According to r²SCAN, ZrWSi (space group P-62m, #189) has a N(E) within ~0.4 eV of EF of 0.796 states/eV per atom.
According to GGA-PBE, Ti substituting for Sc in B2 ScAg (space group Pm-3m) (1 in 16) has a N(E) within ~0.4 eV of EF of 1.071 states/eV per atom.
According to SCAN, TiMo3N4 (space group P-6m2, #187) has a N(E) within ~0.4 eV of EF of 0.419 states/eV per atom.
According to SCAN, a Cd substitutional on Sn in IrSn2 (space group Fm-3m, #225) (1 of 16 replaced) has a N(E) within ~0.4 eV of EF of 0.433 states/eV per atom.
At the GGA-PBEsol level, a B substitutional on P in tungsten monophosphide (space group P-6m2, #187) (1 of 18 replaced) shows a N(E) within ~0.4 eV of EF of 0.396 states/eV per atom.
At the GGA-PBEsol level, Nb2CN (space group P-3m1) shows a N(E) within ~0.4 eV of EF of 0.388 states/eV per atom.
According to r²SCAN, TaNb2VO8 (space group P-1, #2) has a N(E) within ~0.4 eV of EF of 0.340 states/eV per atom, an electron spin polarization in an energy window around EF of 64.68 % and a largest single-site spin moment (m_max) of 2.223 μ_B.
At the r²SCAN level, Pt4Pd2Si3 (space group Amm2, #38) shows a N(E) within ~0.4 eV of EF of 0.203 states/eV per atom.
At the GGA-PBE level, a Zr substitutional on Hf in HfNi3 (space group P6_3/mmc, #194) (1 of 6 replaced) shows a N(E) within ~0.4 eV of EF of 0.382 states/eV per atom.
According to GGA-PBE, Li4Mg8GaAg3 (space group Pm-3m, #221) has a N(E) within ~0.4 eV of EF of 0.321 states/eV per atom and an alloy formation enthalpy from the Fm-3m parent compounds LiMg2Ag and LiMg2Ga of -11.84 meV/atom.
At the r²SCAN level, Ti substituting for Nb in TaNbC2 (space group P4/mmm) (1 in 8) shows a N(E) within ~0.4 eV of EF of 0.332 states/eV per atom.
At the GGA-PBEsol level, ordered Ta0.75Nb0.25Cr2 (space group P3m1, #156) shows a N(E) within ~0.4 eV of EF of 0.978 states/eV per atom and an alloy formation enthalpy from the P63/mmc parent compounds TaCr2 and NbCr2 of -0.050 meV/atom.
At the r²SCAN level, a neutral Ir monovacancy in Ruddlesden–Popper Sr3Ir2O7 (space group Ccce, #68) (periodic cell with 48 atoms) (remark: doubtful) shows a N(E) within ~0.4 eV of EF of 0.593 states/eV per atom.
At the GGA-PBEsol level, a neutral C interstitial in CaMgGe2Si2 (space group R3m) (24-atom cell) shows a N(E) within ~0.4 eV of EF of 0.183 states/eV per atom.
At the r²SCAN level, a Cd substitutional on Cu in stannite copper manganese tin sulfide (space group I-42m, #121) (1 of 8 replaced) shows a N(E) within ~0.4 eV of EF of 0.146 states/eV per atom, an electron spin polarization in an energy window around EF of -54.67 %, a M_tot per cell of 19.02 μ_B and a largest single-site spin moment (m_max) of 3.978 μ_B.
At the GGA-PBEsol level, an O substitutional on N (site 3 of 4) in TaW2N3 (space group P-6m2, #187) (16.7% O substitution) shows a N(E) within ~0.4 eV of EF of 0.363 states/eV per atom.